ALD surface step SiH4* + F* → SiH3* + HF* on Mo(110) with 7.1 nm⁻² of preadsorbed F, slab area 1.12 × 10⁻¹⁴ cm² per cell | harmonic transition-state theory on rev-vdW-DF2 (remark: this method missed its lab check on clean surfaces' barriers; the layer rearranges into a higher form than its reference, and a lower one may exist; an adsorbed state may be short-lived; only an estimate, as no saddle converged) | log10 of the backward rate constant in site⁻¹ s⁻¹ at 300 °C and unit coverages 10.1
the reaction MoBr4* + Si* → MoBr3* + SiBr* on Si-terminated tetragonal MoSi2(112) | harmonic transition-state theory on r2SCAN+rVV10//rev-vdW-DF2 (remark: the same calculation in rev-vdW-DF2 missed its lab check on barriers; the surface itself rearranges; a lower path, on which other bonds change too, may exist) | log10 of the backward rate constant in site⁻¹ s⁻¹ at 300 °C and unit coverages -11.8
*Ru(CO)5 + *O → *Ru(CO)4 + *CO2 on Ru(0001) | harmonic transition-state theory on optB88-vdW//rev-vdW-DF2 (remark: the same calculation in rev-vdW-DF2 missed its lab check on barriers; only an estimate, as no saddle converged; a reactant or product has no intact minimum) | log10 of the backward rate constant in site⁻¹ s⁻¹ at 300 °C and unit coverages 4.2